With r²SCAN, we obtain for rhombohedral Cd₃ZnS₄ (R3̄m) (under 4 GPa pressure) a photon energy at which the absorption coefficient reaches 10 μm⁻¹ of 3.097 eV, an optical reflectance for 589 nm light of 26.16 %, an index of refraction at 589 nm of 3.094, an extinction coefficient k at 589 nm of 0.014, an index of refraction at 193 nm of 1.667 and an extinction coefficient k at 193 nm of 2.086.

With PET-OMAD-S (machine-learned potential), we obtain for tetragonal In₅CN₄ (I4/m) a C44 of 101.6 GPa, a ν_H of 0.271, a longitudinal wave velocity of the polycrystalline aggregate of 5.808 km/s, a polycrystalline transverse sound velocity of 3.256 km/s and a Debye temperature Θ_D from the average sound velocity of 461.1 K.